First-principles data

the reaction MoF2* + H* → MoF* + HF* on the Mo(110) surface was studied in RPBE//rev-vdW-DF2 (remark: this method puts whole depositions too far uphill), where its reaction energy (each species adsorbed separately) equals 1.61 eV.

Within r²SCAN-D4/SMD//B3LYP-D4, aqueous-phase rupture of the Ta–O linkage in TaO(OH)2-OTaO(OH)2, a cluster mimicking Ta2O5, by HF2⁻ in the presence of NH4⁺ (3 extra explicit H2O, [preassociated etchant] = 1 M, via initial coordination of the entering group to the metal) (remark: this method missed its lab check; includes the metal's uptake of water; the metal may hold too few waters; forms with a further bridge, which can be much lower, were left out) is found to have a Gibbs energy of the third intermediate relative to the separated reactants (with the bond whole and a new group other than water on the metal, 25 °C) of -119.6 kJ/mol and a Gibbs energy of the product complex relative to the separated reactants (25 °C) of -87.5 kJ/mol.

The removal of one surface atom as SiO(g) on 4H-SiC(0001), with one H on each top Si atom, after adsorbing 1.0 O per nm² (surface area of 0.98 nm² per cell) was studied in rev-vdW-DF2//r²SCAN+rVV10 (remark: not checked against measurements; an upper bound; on the hexagonally stacked one of this polytype's two terraces), where its removal energy (at the easiest site found, with any ligands taken from the surface) equals 6.46 eV.

Within rev-vdW-DF2//r²SCAN+rVV10, the reaction O-H* + APTES → O-Si(OEt)2(C3H8N)* + EtOH (APTES = (3-aminopropyl)triethoxysilane) on SiOCH model surface of methylated a-SiO2 (2.8 Si-CH3/nm², 1.4 OH/nm²) (A = 1.45 nm² per cell) (remark: r2SCAN+rVV10 missed its lab check on barriers; one patch of a glass that a learned potential made; the slab may have a lower form) is found to have an activation barrier (from the adsorbed state) of 1.13 eV and a transition-state energy (relative to the separated reactants) of -0.16 eV.

Within B3LYP-D4/C-PCM with no outer waters, [RuF3(H2O)3]⁺ in aqueous solution (octahedral structure, 2S + 1 = 3) is found to have a shortest bond length from Ru to F of 1.869 Å, a longest bond length from Ru to F of 1.913 Å, a shortest bond length from Ru to water of 2.027 Å and a longest bond length from Ru to water of 2.063 Å.

The In_Ga defect in β-gallium(III) oxide (energetically preferred configuration in each charge state) was studied in r2SCAN (remark: not checked against measurements), where its lowest principal value of the elastic dipole (positive if it expands the crystal) (charge 0) equals 8.3 eV, its middle principal value of the elastic dipole (positive if it expands the crystal) (charge 0) equals 9.7 eV and its highest principal value of the elastic dipole (positive if it expands the crystal) (charge 0) equals 11.2 eV.

Zr-O bond breaking by HCl(aq) in ZrO2 modeled as a ZrF3-OZr(OH)3 cluster (3 extra explicit H2O, [preassociated etchant] = 1 M, via initial coordination of the entering group to the metal) was studied in r²SCAN-D4/SMD//B3LYP-D4 (remark: this method missed its lab check; includes the metal's uptake of water; the metal may hold too few waters; forms with a further bridge, which can be much lower, were left out), where its Gibbs energy of the reactant complex relative to the separated reactants (25 °C) equals -91.7 kJ/mol, its Gibbs energy of the first transition state relative to the separated reactants (Zr-Cl forms, 25 °C) equals -71.4 kJ/mol, its Gibbs energy of the intermediate relative to the separated reactants (with the bond whole and a new group other than water on the metal, 25 °C) equals -120.3 kJ/mol, its Gibbs energy of the second transition state relative to the separated reactants (Zr-O breaks, 25 °C) equals -66.7 kJ/mol and its Gibbs energy of the product complex relative to the separated reactants (25 °C) equals -82.8 kJ/mol.

Within r²SCAN + T-matrix and Boltzmann transport, Ta on Al's site in alpha-Al2O3 (R-3c) (charge +2, no free-carrier scattering, 1e20 defects/cm³) (remark: this method missed its lab check on dopants that give free carriers; the defect's scattering is probably a little low) is found to have a mean phonon-defect scattering rate (2 THz) of 5.4 ns⁻¹, a mean phonon-defect scattering rate (3 THz) of 150 ns⁻¹, a mean phonon-defect scattering rate (4 THz) of 430 ns⁻¹, a mean phonon-defect scattering rate (6 THz) of 110 ns⁻¹, a mean phonon-defect scattering rate (8 THz) of 140 ns⁻¹ and a mean phonon-defect scattering rate (12 THz) of 180 ns⁻¹.